Calculated properties

compound & space group & case & theory & result \\
\hline
Ta$_{2}$Cr$_{2}$O$_{11}$ & R$\bar{3}$m, rhombohedral & atomically thin sheet, 2 ML & TM & calculated electronic band gap 1.98 eV \\
Ba3Bi4O12 & Im-3 & neutral Bi interstitial, 38-atom cell & optPBE-vdW & N(E) within ~0.4 eV of E$_{F}$ 0.085 states/eV per atom \\